Simulation summary

boron nitride [F-43m], C_{B}–V_{N} center, charge +1, spin 1/2, about C3v symmetry, nucleus: B with 4 N at 1.56 to 1.57 Å, 5.25 Å from the atom with the most spin, mean of 3 alike
functional: HSE06
¹¹B quadrupolar coupling constant C_Q: 0.24 MHz
electric field gradient asymmetry parameter: 0.29
spin-up minus spin-down electron count in the atom's Voronoi cell: 0.004 electrons
integrated s spin density inside the atomic PAW sphere: 0.001 electrons
p-projected spin magnetization within the atom's PAW sphere: 0.002 electrons